Formula; Space group; System; Method; Remark; Result
BaCuO2; P4/mmm; -; DFT-HSE06; -; calculated band gap 0.00 eV
WPd₇; I4/mmm, #139; Cu substituting for Pd (next to 8 Pd and 4 W), 14.3% Cu substitution; AM05; -; N(E) within ~0.4 eV of EF 0.958 states/eV per atom
MgRuAs; P-62m, #189; neutral As vacancy defect (next to 3 Mg and 6 Ru), relative to the pure elements, supercell of 54 atoms; DFT-HSE06; doubtful: it includes the strain energy of another functional's geometry; ΔEf 3.38 eV
TiMo3; -; (010) film, about 9 Å thick ({110} on the underlying cubic axes), with Ta for the outermost Ti; HSE12s+SOC; -; calculated band gap 0.00 eV